* bare amorphous Al2O3, In atom (bonded to 2 C, and to O of the surface) of intact adsorbed InMe3, coverage 0.90 per nm²: r2SCAN+rVV10 (remark: one small patch, and a learned potential made the glass; partly dissociated, with a bond stretched by over 18%; at best metastable, as a reacted form is lower) length of the In–C bond 2.13 Å, bond length between adsorbate In and surface O 2.19 Å, height h above the top non-H atom of the adsorbate-free slab 1.6 Å